Task: estimate the DFT-HSE06 result for the N-for-O substitution in amorphous Ga-Zn oxide with 1 Ga to every 5 Zn (O site with d(O–Ga) = 1.87 Å and d(O–Zn) = 2.02, 2.03, 2.12 Å in the defect-free cell) (remark: a learned potential made the glass; not checked against measurements, and a related check on crystals missed; a single hole may be bound too weakly; one site in one model).
Answer: E_CBM - E(1+/0) 1.32 eV, E_CBM - E(0/1-) 1.07 eV, E(1+/0) - E_VBM 1.20 eV and E(0/1-) - E_VBM 1.45 eV

Task: estimate the DFT-HSE06 result for In-doped wurtzite Ga0.75Sc0.25N with In on 4.17% of cation sites (no applied stress, one SQS realization with cell contents Ga34Sc12In2N48) (remark: not checked against measurements).
Answer: a lattice parameter 3.286 Å and cell parameter c 5.225 Å